Calculated properties

[r²SCAN with HSE06 band edges] Nb-Ni-Ru-Sn compound Nb2NiRuSn2 (space group I-42d), As_Sn, in the growth environment that most promotes this defect (remark: further charges may be stable): formation energy with the Fermi level at midgap = 0.23 eV
[r²SCAN+rVV10 with HSE06 band edges] ordered Cd0.5Zn0.5Se (space group I-42d), Se_Zn, in the growth environment that most promotes this defect: formation energy with the Fermi level at midgap = 1.63 eV
[r²SCAN with HSE06 band edges] BiCuOSe (space group P4/nmm), O_Se, in the growth environment that most promotes this defect: formation energy with the Fermi level at midgap = 0.99 eV
[r²SCAN with HSE06 band edges] Ca2Ta2O7 (space group C2/m), Ni on Ta's site, in the growth that favours it most (remark: further charges may be stable): formation energy with the Fermi level at midgap = 2.22 eV